DFT results

With derived from HSE06, and from the study of self-trapping (r2SCAN, with the carrier's self-interaction removed), with any spin-orbit correction, we obtain for CaSiN2 [I-42d] a calculated conduction band minimum relative to the small hole polaron level, with any spin-orbit correction to E_g of 4.29 eV.
Calculations on Na3BO4 [P2_1/c] with derived from HSE06, and from the study of self-trapping (r2SCAN, with the carrier's self-interaction removed), with any spin-orbit correction yield a calculated conduction band minimum relative to the small hole polaron level, with any spin-orbit correction to E_g of 1.94 eV.
With derived from HSE06, and from the study of self-trapping (r2SCAN+rVV10, with the carrier's self-interaction removed), with any spin-orbit correction, we obtain for K19InSn(CN2)11 [P1] a calculated conduction band minimum relative to the small hole polaron level, with any spin-orbit correction to E_g of 1.46 eV.
Calculations on Li2Sr3(O2)4 [C2/m] with derived from HSE06, and from the study of self-trapping (r2SCAN, with the carrier's self-interaction removed), with any spin-orbit correction yield a calculated conduction band minimum relative to the small hole polaron level, with any spin-orbit correction to E_g of 1.99 eV.
Calculations on K12(AsO5)(AsO4)3 [P1] with derived from HSE06, and from the study of self-trapping (r2SCAN+rVV10, with the carrier's self-interaction removed), with any spin-orbit correction yield a calculated conduction band minimum relative to the small hole polaron level, with any spin-orbit correction to E_g of 1.81 eV.
Calculations on Mg4Zn4P12ON24 [R3m] with derived from HSE06, and from the study of self-trapping (r2SCAN+rVV10, with the carrier's self-interaction removed), with any spin-orbit correction yield a calculated conduction band minimum relative to the small hole polaron level, with any spin-orbit correction to E_g of 1.56 eV.
Calculations on KGa3Cl8 [P2/c] with derived from HSE06, and from the study of self-trapping (r2SCAN+rVV10, with the carrier's self-interaction removed), with any spin-orbit correction yield a calculated conduction band minimum relative to the small hole polaron level, with any spin-orbit correction to E_g of 2.21 eV.
Calculations on copper(I) tetrachloroaluminate [Pbca] with derived from HSE06+D3, and from the study of self-trapping (r2SCAN+rVV10, with the carrier's self-interaction removed), with any spin-orbit correction yield a calculated conduction band minimum relative to the small hole polaron level, with any spin-orbit correction to E_g of 3.96 eV.
Calculations on Mg5Zn11O(OH)15F15 [P1] with derived from HSE06, and from the study of self-trapping (r2SCAN, with the carrier's self-interaction removed), with any spin-orbit correction yield a calculated conduction band minimum relative to the small hole polaron level, with any spin-orbit correction to E_g of 1.16 eV.
Calculations on Rb10K9In(N3)20 [P1] with derived from HSE06, and from the study of self-trapping (r2SCAN+rVV10, with the carrier's self-interaction removed), with any spin-orbit correction yield a calculated conduction band minimum relative to the small hole polaron level, with any spin-orbit correction to E_g of 1.91 eV.
With derived from HSE06, and from the study of self-trapping (r2SCAN, with the carrier's self-interaction removed), with any spin-orbit correction, we obtain for NaAg2Al3F12 [Cmcm] a calculated conduction band minimum relative to the small hole polaron level, with any spin-orbit correction to E_g of 1.44 eV.
With derived from HSE06, and from the study of self-trapping (r2SCAN, with the carrier's self-interaction removed), with any spin-orbit correction, we obtain for CdZn3(NH2)2F6 [Pmn2_1] a calculated conduction band minimum relative to the small hole polaron level, with any spin-orbit correction to E_g of 2.18 eV.
With derived from HSE06, and from the study of self-trapping (r2SCAN+rVV10, with the carrier's self-interaction removed), with any spin-orbit correction, we obtain for CsInF3 [Fm-3m] a calculated conduction band minimum relative to the small hole polaron level, with any spin-orbit correction to E_g of 1.37 eV.
With derived from HSE06, and from the study of self-trapping (r2SCAN+rVV10, with the carrier's self-interaction removed), with any spin-orbit correction, we obtain for Rb4CdW2O6F6 [R-3m] a calculated conduction band minimum relative to the small hole polaron level, with any spin-orbit correction to E_g of 2.37 eV.
With derived from HSE06, and from the study of self-trapping (r2SCAN+rVV10, with the carrier's self-interaction removed), with any spin-orbit correction, we obtain for K10H(CH3)(CN2)4 [P-1] a calculated conduction band minimum relative to the small hole polaron level, with any spin-orbit correction to E_g of 2.45 eV.
With derived from HSE06, and from the study of self-trapping (r2SCAN, with the carrier's self-interaction removed), with any spin-orbit correction, we obtain for Ba8Mo8O31(O2) [P1] a calculated conduction band minimum relative to the small hole polaron level, with any spin-orbit correction to E_g of 2.37 eV.